DFT results

Calculations on Sc$_2$GeTe (P6$_3$/mmc, #194) (under uniaxial strain of +1.2% in the [11-20] direction) with GGA-PBEsol yield a min. optical phonon freq. at Γ (imag. as negative) of 78.54 cm^-1. Calculations on WMoSi$_2$C$_4$ (P3m1, #156) (+2% [0001] uniaxial strain, lateral dimensions fixed) with GGA-PBEsol yield a min. optical phonon freq. at Γ (imag. as negative) of 70.70 cm^-1. Calculations on Ba$_2$Au$_2$Sn (Immm, #71) (-3% equibiaxial strain in (100)) with r2SCAN meta-GGA yield a min. optical phonon freq. at Γ (imag. as negative) of 51.85 cm^-1. With rVV10, we obtain for Tl$_2$Pb$_2$S$_3$ (C2/m, #12) (+1% equibiaxial strain in (001)) a min. optical phonon freq. at Γ (imag. as negative) of 35.44 cm^-1. Calculations on NiAs-type IrSn (P6$_3$/mmc, #194) (external pressure of 1.5 GPa) with optB86b-vdW yield a min. optical phonon freq. at Γ (imag. as negative) of 103.2 cm^-1. With HSE06 hybrid DFT, we obtain for Co$_2$AlGe$_2$ (P-3m1, #164) (+1% equibiaxial strain in (0001)) a min. optical phonon freq. at Γ (imag. as negative) of 142.7 cm^-1. With HSE06 hybrid DFT, we obtain for WZ InP (-2.4% [11-20] uniaxial strain, lateral dimensions fixed) a min. optical phonon freq. at Γ (imag. as negative) of 53.65 cm^-1. With optB88-vdW, we obtain for 4H-Ag (P63/mmc) (+2% biaxial strain in the (0001) plane) a min. optical phonon freq. at Γ (imag. as negative) of 62.09 cm^-1. Calculations on Zr$_4$CoPd (P4/mmm, #123) (at the lattice parameters of Ti$_4$CoPd) with r2SCAN meta-GGA yield a min. optical phonon freq. at Γ (imag. as negative) of 91.83 cm^-1. With GGA-PBEsol, we obtain for CaPt3B (P4mm) a min. optical phonon freq. at Γ (imag. as negative) of 95.87 cm^-1. Calculations on Ga$_4$P$_2$AsSb (I-42m, #121) with r2SCAN meta-GGA yield a min. optical phonon freq. at Γ (imag. as negative) of 85.50 cm^-1, a κ$_l$,avg (300 K) of 29.23 W/(m K), a lattice thermal conductivity perpendicular to the c axis at 300 K of 30.59 W/(m K), a lattice thermal conductivity parallel to c (300 K) of 26.51 W/(m K) and an orientation-averaged phonon thermal conductivity at 300 K for isotopically pure material of 29.93 W/(m K). Calculations on ScIn$_2$AlN$_4$ (R-3m, #166) (external pressure of 8 GPa) with PET-OMAD-S (machine-learned potential) yield a min. optical phonon freq. at Γ (imag. as negative) of 105.3 cm^-1, a κ$_l$,avg (300 K) of 10.88 W/(m K), a lattice thermal conductivity perpendicular to the c axis at 300 K of 11.83 W/(m K), a lattice thermal conductivity parallel to c (300 K) of 9.003 W/(m K) and an orientation-averaged phonon thermal conductivity at 300 K for isotopically pure material of 10.90 W/(m K). Calculations on Cd$_4$SSe$_2$Te (P-4m2, #115) with PBEsol+D3 yield a min. optical phonon freq. at Γ (imag. as negative) of 19.56 cm^-1. Calculations on SiC$_2$O$_4$ (C2/c, #15) with rVV10 yield a min. optical phonon freq. at Γ (imag. as negative) of -45.06 cm^-1. Calculations on InGa$_2$Te$_2$Se (Cm, #8) (+1.5% equibiaxial strain in (001)) with r2SCAN+D3(BJ) yield a min. optical phonon freq. at Γ (imag. as negative) of 36.26 cm^-1. Calculations on Al$_4$PAs$_3$ (Amm2, #38) (external pressure of 2 GPa) with GGA-PBEsol yield a min. optical phonon freq. at Γ (imag. as negative) of 67.55 cm^-1, a κ$_l$,avg (300 K) of 43.81 W/(m K) and an orientation-averaged phonon thermal conductivity at 300 K for isotopically pure material of 43.81 W/(m K).